According to harmonic transition-state theory on rev-vdW-DF2, O₂* → 2 O* on Co/Si-terminated CoSi₂(110) (remark: this method missed its lab check on barriers; it probably has a faster way to split) has a log10(kf/s⁻¹) at 200 °C of 12.8, a log10(kf/s⁻¹) at 300 °C of 12.9, a log10(kf/s⁻¹) at 400 °C of 12.9, a log10 of the reverse rate coefficient in s⁻¹ per surface site at 300 °C, for unit coverages of the reacting species of -24.9 and a log₁₀ of the surface reaction probability per collision from the gas phase at 300 °C of 0.0.